DFT results

* amorphous SrTiO3, reaction Ti-O + H2O → Ti-OH + H-O of one molecule with one Ti-O bond, at one 1.96 Å bond picked for a low product, with the attacked Ti bonded to 5 O, and the leaving O to 2 Ti and 1 Sr at angles of 103° and 121° to the bond: transition-state theory on r2SCAN+rVV10 (remark: not checked against measurements; a learned potential made the glass; other bonds change too; the search is unsure in glasses with a metal; the attacked bond doesn't fully break; no tunnelling or back reaction) log10 of the rate constant in s⁻¹ (once the molecule is beside the bond, 400 °C) 10.4, log10 of the rate per bond in s⁻¹ (in equilibrium with the gas at 1 bar, 400 °C) 1.6, log10 of the rate constant in s⁻¹ (once the molecule is beside the bond, 900 °C) 11.6, log10 of the rate per bond in s⁻¹ (in equilibrium with the gas at 1 bar, 900 °C) 3.1
* uncovered (111) face of CoSi₂ with a terminal silicon–cobalt–silicon trilayer, surface Co atom (bonded to 7 Si, and to C of the adsorbate; 0.3 Å below the adsorbate-free surface's top heavy atom) beside reacted Mo(CO)6 (split into C5MoO5 (on Co and Si) and CO (on Co)), at a coverage of 0.91/nm²: PBEsol ΔSCF on r2SCAN+rVV10 geometries (remark: its lab check passed, but had no case like this; other products may be lower) core-level Co 2p3/2 binding-energy shift (relative to the substrate's own line) 0.50 eV
* Mo substituting for Si at the coincidence interface of tetragonal MoSi2(110) with β-Si3N4(0001), Si₃N₄ strained 3.1% and 2.8% to fit a 3:1 surface-cell match at 29.9°, antisite density one per 0.53 nm²: PBEsol (remark: not checked against measurements; an idealized interface, with no sites tried inside the Si3N4) segregation energy from a substitutional site in bulk MoSi2 (negative if bound) (most stable site) -3.57 eV
* the (11-28)[1-100] symmetric tilt grain boundary in hcp Ru: r²SCAN (remark: this method missed its lab check) grain boundary energy 2.112 J/m², excess volume per area 0.28 Å
* otherwise H-covered Si(001)-2×1, reaction PH3(g) → PH2* + H* (dissociative adsorption) at neighbouring atoms of two dimers in one row (bare Si and bare Si), 2.36 nm² cell: r2SCAN+rVV10 zero-point correction to the activation barrier (from the adsorbed state) -0.09 eV, zero-point correction to the transition-state energy (relative to the separated reactants) 0.00 eV, zero-point correction to the adsorption energy before reaction 0.08 eV, zero-point correction to the reaction energy (from the separated reactants to the product) 0.05 eV
* h-BN-like bulk Al₀.₇₅Sc₀.₂₅N (layers kept flat) with 2.08% cation-site Mg and 2.08% anion-site O substitution, σ = 0, single SQS configuration, Al₃₅Sc₁₂MgN₄₇O: HSE06 on r2SCAN+rVV10 geometries (remark: not checked against measurements) energy relative to the wurtzite phase 110.7 meV per formula unit
* CH₃CH(CH₃)OH(ads) → CH₃C(CH₃)OH(ads) + H(ads) on the Rh(111) surface: harmonic transition-state theory on r2SCAN+rVV10//rev-vdW-DF2 (remark: the same calculation in rev-vdW-DF2 missed its lab check on barriers; the slab's lower magnetic state isn't used) log10 of the forward rate constant in s⁻¹ (200 °C) 5.9, log10 of the forward rate constant in s⁻¹ (300 °C) 7.1, log10 of the forward rate constant in s⁻¹ (400 °C) 8.0, log10 of the backward rate constant in s⁻¹ (300 °C, per site at unit coverages) 4.8, log10 of the reaction probability per collision from the gas (300 °C) -0.8
* amorphous InGaZnO4, O atom (bonded to 1 In, 1 Ga and 1 Zn; 2.59 Å from the defect) at an O vacancy holding one H (charge +1; as H on metal; the missing O was bonded to 2 Ga and 1 Zn; nearest metals Ga at 1.8 Å, Zn at 2.0 Å, Ga at 2.8 Å, In at 2.9 Å and In at 3.4 Å): HSE06 on r2SCAN geometries (remark: such values missed their lab check; a learned potential made the glass; includes a lasting rearrangement of the glass) quadrupole coupling C_Q of ¹⁷O 5.37 MHz
* the reaction CH3N(CH)CHCN(CH3)CH3* → CH3N(CH)CHCN(CH2)CH3* + H* on Co(0001): harmonic transition-state theory on optB88-vdW//rev-vdW-DF2 (remark: the same calculation in rev-vdW-DF2 missed its lab check on barriers) log10 of the forward rate constant in s⁻¹ (200 °C) 4.7, log10 of the forward rate constant in s⁻¹ (300 °C) 6.2, log10 of the forward rate constant in s⁻¹ (400 °C) 7.2, log10 of the backward rate constant in s⁻¹ (300 °C, per site at unit coverages) 5.1
* SrMg in Pm-3m, r2SCAN structure: HSE06 mean Fermi velocity 7.32 ×10⁵ m/s
* corundum-type Ga₂O₃, gallium-site manganese (Mn_Ga): r2SCAN with HSE06 band edges (remark: not converged with the cell's size; less sure for a partly filled d or f shell; the carriers may be the host's own; a charge may not be stable; the host's gap may be too narrow; this method missed its lab check) transition level above valence band (+2/+1) 0.41 eV, transition level below conduction band (+2/+1) 4.23 eV
* (111) surface of germanium with one H atop every top-layer Ge atom, removal of one surface atom as GeH(g), 1.25 nm² surface cell: rev-vdW-DF2//r2SCAN+rVV10 (remark: not checked against measurements; an upper bound) removal energy (at the easiest site found, with any ligands taken from the surface) 4.74 eV
* formation of Ni(CH₂CHCH)* and H* from Ni(CH₂CHCH₂)* on the Al/Ni-terminated NiAl(110) slab with Al preadsorbed at an areal density of 12.8 nm⁻², surface cell area 0.94 nm²: rev-vdW-DF2 (remark: this method missed its lab check on clean surfaces' barriers; the barrier may be too high, as the path starts above the reactants' lowest state; the surface itself rearranges; the barrier may be too low, as DFT didn't follow the whole path; it binds differently on the clean surface) energy of the transition state less that on the clean surface, both relative to the gas -0.78 eV
* Si₂CN₄ in Aea2, arsenic interstitial (Asᵢ): r2SCAN with HSE06 band edges (remark: a lower state may be missing; a further charge may be stable) highest stable charge 3 e
* W₅Si₃ in I4/mcm, random substitution of tungsten by silicon, W-site fraction 10%, overall site fraction 6.2/100: r2SCAN on PBEsol geometries density of states at the Fermi level 0.49 states/(eV atom)
* SrHgPb in P6₃mc, DFT-r2SCAN optimised crystal structure: LAK + Boltzmann transport with a constant mean free path (remark: not checked against measurements) transverse orbital magnetoresistance Δρ/ρ (averaged over three axes, with field times mean free path at 100 T nm) 6.7 %, transverse orbital magnetoresistance Δρ/ρ (averaged over three axes, with field times mean free path at 1000 T nm) 170 %, longitudinal orbital magnetoresistance Δρ/ρ (averaged over three axes, with field times mean free path at 100 T nm) 1.9 %, longitudinal orbital magnetoresistance Δρ/ρ (averaged over three axes, with field times mean free path at 1000 T nm) 21 %
* gas-phase dissociative electron attachment e⁻ + Te(vinyl)2 → Te(vinyl)⁻ + C2H3: PBE0-D3(BJ)//ωB97X-D3(BJ) (remark: not checked against measurements) thermochemical threshold energy at 0 K 0.69 eV
* W in Im3̄m, Ag substituting for W at the (112) coherent twin boundary: PBEsol on r2SCAN geometries (remark: not checked against measurements) segregation energy (on the site nearest the fault plane, negative if bound) -0.245 eV, segregation energy (on the lowest site near the fault, negative if bound) -0.551 eV
* alpha-quartz SiO₂ in P3₂21, germanium–oxygen complex (Ge_Si–Oᵢ), charge +1, spin 1/2, about C1 symmetry, nucleus: O with 1 O at 1.31 Å and 1 Ge at 1.93 Å, part of the defect and with the most spin: PBEsol on HSE06 geometries (remark: the sign means little, as η is near 1) quadrupole coupling eQVzz/h of ¹⁷O -13.3 MHz
* B3 AlAs, aluminum-site tin (Sn_Al): DD-RSH-CAM + a hydrogenic model with r2SCAN's band mass (remark: a lower state may be missing; this method missed its lab check) transition level above valence band (+1/0) 2.19 eV, transition level below conduction band (+1/0) 0.04 eV
* a-Al₂O₃ (7.2 OH/nm²), C atom (bonded to 3 H and O) of intact adsorbed MeOH, at a coverage of 0.90/nm²: r2SCAN ΔSCF on r2SCAN+rVV10 geometries (remark: not checked against measurements; one small patch, and a learned potential made the glass; the surface is metastable, as it has a lower form) core-level C 1s binding-energy shift (relative to C bonded to 3 H and O in gaseous MeOH) 0.03 eV, initial-state part of the C 1s shift (relative to C bonded to 3 H and O in gaseous MeOH) 1.11 eV, final-state (screening) part of the C 1s shift (relative to C bonded to 3 H and O in gaseous MeOH) -1.08 eV
* a-InGaZnO (In:Ga:Zn = 4:1:1), In atom (bonded to 5 O; 2.50 Å from the defect) at interstitial H (charge +1; as a hydroxyl; nearest metals In at 2.5 Å, In at 2.6 Å, In at 2.8 Å, Ga at 3.1 Å and In at 3.1 Å): r²SCAN (remark: not checked against measurements; a learned potential made the glass; without the cell's charged background, about 0.2 eV higher per unit of positive charge; with the core hole its sign may differ) initial-state In 1s binding-energy shift (relative to its element's mean in the defect-free film) 0.11 eV, initial-state In 1s binding-energy shift (relative to the same atom without the defect) 0.41 eV
* Al(111) slab, initially bare, with Cl surface coverage of 3.6 atoms per square nanometre, 0.83 nm² surface cell: r2SCAN+rVV10 (remark: a rebuilt layer, which a real surface needn't reach) mean Bader charge before the modification (lifted surface Al bonded to 3 Cl of the added atoms) 0.01 e, mean Bader charge after the modification (lifted surface Al bonded to 3 Cl of the added atoms) 1.58 e, mean length of the intact back bonds to Al before the modification (lifted surface Al bonded to 3 Cl of the added atoms) 2.820 Å, mean length of the intact back bonds to Al after the modification (lifted surface Al bonded to 3 Cl of the added atoms) 2.772 Å
* amorphous Si3N4 with 4.3 NH2 and 4.3 NH per nm², reaction N-H* + MoCl5 → N-MoCl4* + HCl at a full inhibitor layer of CF3COOH (bound by CF3COOH + NH2* → C2O2F3* + NH3; 3.4 per nm²), less one molecule per cell,, 1.16 nm² cell, gas at 10 Pa: transition-state theory on rev-vdW-DF2//r2SCAN+rVV10 (remark: not checked against measurements; its edge-sharing tetrahedra may be unusually reactive; one patch of a glass that a learned potential made; the slab has a lower form; with estimated vibrations) Arrhenius activation energy of the reaction from the adsorbed state (400 °C) 1.26 eV, log10 of the rate constant of the reaction from the adsorbed state in s⁻¹ (400 °C) 3.8, log10 of the reverse rate constant in s⁻¹ (400 °C) 12.3, log10 of the reaction probability per collision (400 °C) -7.8